Simulation summary

NH2NH adsorbed on Mo(110) precovered with 8.9 Cl per nm², 1.12 nm² cell
functional: rev-vdW-DF2
remark: the layer rearranges into a higher form than its reference, and a lower one may exist
shortest bond from adsorbate N to surface Mo: 2.13 Å
N-H bond length within the adsorbate: 1.03 Å
N-N bond length within the adsorbate: 1.44 Å